Calculated properties

delafossite AgInO2 (#166) by r2SCAN with spin–orbit coupling (remark: The undoped crystal's own electrons and holes change the coefficient by 10 μV/K or more up to 10¹⁸ per cm³ at 600 K and up to 10¹⁹ at 900 K, and the second set's often at heavier doping and lower temperature too. Those values, of which some even have their sign reversed, hang on the gap, and on giving electrons and holes the same relaxation time. r2SCAN usually makes a gap too narrow. HSE06 gives these bands a gap of 1.61 eV) → intrinsic a-axis conductivity per unit relaxation time (σ_a/τ) at T = 600 K 0.013 ×10¹⁸ per Ω m s, intrinsic a-axis conductivity per unit relaxation time (σ_a/τ) at T = 900 K 0.21 ×10¹⁸ per Ω m s, undoped electrical conductivity over relaxation time along the c axis at 600 K 0.015 ×10¹⁸ per Ω m s, undoped electrical conductivity over relaxation time along the c axis at 900 K 0.25 ×10¹⁸ per Ω m s
Cu2SiO3 (#36) by r2SCAN with spin–orbit coupling → σ/τ at zero doping and T = 900 K 0.00041 ×10¹⁸ per Ω m s
SrYAgSe2S (#63) by r2SCAN with spin–orbit coupling → σ/τ at zero doping and T = 900 K 7.3e-05 ×10¹⁸ per Ω m s
Ag2HgSiSe2S2 (#42) by r2SCAN with spin–orbit coupling (remark: The undoped crystal's own electrons and holes change the coefficient by 10 μV/K or more up to 10¹⁸ per cm³ at 600 K and up to 10¹⁹ at 900 K, and the second set's often at heavier doping and lower temperature too. Those values, of which some even have their sign reversed, hang on the gap, and on giving electrons and holes the same relaxation time. r2SCAN usually makes a gap too narrow. HSE06 gives these bands a gap of 1.08 eV) → intrinsic a-axis conductivity per unit relaxation time (σ_a/τ) at T = 300 K 0.00031 ×10¹⁸ per Ω m s, intrinsic a-axis conductivity per unit relaxation time (σ_a/τ) at T = 600 K 0.065 ×10¹⁸ per Ω m s, intrinsic a-axis conductivity per unit relaxation time (σ_a/τ) at T = 900 K 0.48 ×10¹⁸ per Ω m s, intrinsic b-axis conductivity per unit relaxation time (σ_b/τ) at T = 300 K 0.00037 ×10¹⁸ per Ω m s, intrinsic b-axis conductivity per unit relaxation time (σ_b/τ) at T = 600 K 0.080 ×10¹⁸ per Ω m s, intrinsic b-axis conductivity per unit relaxation time (σ_b/τ) at T = 900 K 0.60 ×10¹⁸ per Ω m s